First-principles data

La2Ir3ZnSb4 [P-4m2] was studied in DFT (r2SCAN), where its volume per atom equals 22 A^3/atom.

Within DFT (r2SCAN), Ca2Ni4RhSb3 [P-4m2] is found to have a K_0 of 100 GPa.

Within DFT (r2SCAN), Y4Pd3Ge [Pmm2] (remark: metallic, and in good metals electrons carry most of the heat) is found to have a B/G of 3.25, a longitudinal sound velocity v_L of 4.25 km/s, a transverse acoustic velocity of 1.98 km/s, an average speed of sound of 2.23 km/s, a Debye temperature θ_D of 235 K and a lower limit of lattice thermal conductivity of 0.57 W m⁻¹ K⁻¹.

Within r2SCAN+rVV10, La4IrPtSe2 (lanthanum iridium platinum selenide) [P2/m] is found to have a number of 5d electrons per platinum atom in filled states of 8.9, a Pt 5d-band center vs. E_F (occupied states) of -3.69 eV, a number of 4p electrons per selenium atom in filled states of 4.6 and a Se 4p-band center vs. E_F (occupied states) of -3.61 eV.